Within r²SCAN, a bismuth atom occupying a tin lattice site (Bi_Sn) in monoclinic ordered Sn0.2Si0.8 (C2/m, no. 12) (16.7% Bi) is found to have an a-axis length of 13.30 Å, a lattice parameter b of 4.006 Å, a lattice parameter c of 9.803 Å, an average of the 4 shortest interatomic distances from the doping site of 2.692 Å and a ΔV/V (per-atom volumes) of 0.457 %. Within SCAN+rVV10, monoclinic MgZr3Sc3Sn (Pm, no. 6) is found to have a volume per atom of 22.5 Å³/atom. tetragonal YFe2GeP (I4mm, no. 107) was studied in vdW-DF-cx, where its DOS within ~0.4 eV of EF equals 0.660 states/eV per atom. Within GGA-PBEsol, a zinc atom occupying an aluminum lattice site (Zn_Al) in triclinic Au5Al2 (P-1, no. 2) (1 in 8) is found to have a substitution energy of 0.54 eV. A carbon atom occupying a nitrogen lattice site (C_N) (site 1 of 2) in triclinic Zr4N3 (P-1, no. 2) (1 in 12) was studied in r²SCAN, where its a-axis length equals 3.268 Å, its lattice parameter b equals 5.625 Å, its lattice parameter c equals 5.652 Å, its average of the 6 shortest interatomic distances from the doping site equals 2.299 Å and its ΔV/V (per-atom volumes) equals 0.695 %. Within optB88-vdW, a gold atom occupying a palladium lattice site (Au_Pd) (next to 4 Ag, 2 Nb and 6 Pd) in tetragonal NbPd5Ag2 (I4/mmm, no. 139) (1 in 20) (remark: doubtful: it includes the strain energy of another functional's geometry) is found to have a substitution energy of 0.17 eV. Within GGA-PBEsol, a lead atom occupying a niobium lattice site (Pb_Nb) in A15 Nb3Pt (Pm-3n, no. 223) (1 in 24) is found to have a substitution energy of 1.27 eV. Within HSE, the (100) surface of Au2Ag (Cmcm) (10.2 Å film) is found to have a DOS within ~0.2 eV of EF of 0.237 states/eV per atom. A neutral native silicon interstitial (Si_i) in triclinic In2SiO5 (P-1, no. 2) (32-atom cell, from the pure elements) was studied in HSE, where its ΔEf equals 3.31 eV. Within GGA-PBEsol, a manganese atom occupying a nickel lattice site (Mn_Ni) in orthorhombic CuNiIrS4 (Imma, no. 74) (1 in 4) is found to have a DOS within ~0.4 eV of EF of 0.468 states/eV per atom, a spin polarization near the Fermi level of -0.95 %, a total spin magnetic moment of the cell of 2.676 μ_B and a largest atomic spin magnetic moment of 2.585 μ_B. The (10-10) surface plane of trigonal FeCo3 (P-3m1, no. 164) (8.5 Å film) was studied in HSE, where its DOS within ~0.2 eV of EF equals 0.313 states/eV per atom, its spin polarization near the Fermi level equals -25.32 % and its largest atomic spin magnetic moment equals 3.244 μ_B. The (010) surface of TiCu3O4 (Cm) (5.9 Å film) was studied in GGA-PBEsol, where its VBM depth below vacuum equals 5.59 eV.